1. rhombohedral CaCO3(0001) grown on rhombohedral YOF(0001): r2SCAN+rVV10 work per unit area to separate the interface into two free surfaces 0.71 J/m², minimum interfacial distance 2.22 Å, interfacial dipole 0.33 eV
2. MoSi2 contact to Si(110), with Sb segregation: r2SCAN interfacial energy σ 1.82 J/m²
3. CdSe/Al0.6875Ga0.3125P0.125Sb0.875 (substrate: GaSb(110)): HSE06+SOC VBO (CdSe − Al0.6875Ga0.3125P0.125Sb0.875) -1.233 eV, theoretical band gap of CdSe 1.389 eV, theoretical band gap of Al0.6875Ga0.3125P0.125Sb0.875 1.313 eV
4. bct In(101) grown on cuprite Cu2O(111): r2SCAN+rVV10 minimum interfacial distance 2.69 Å, interfacial dipole -0.36 eV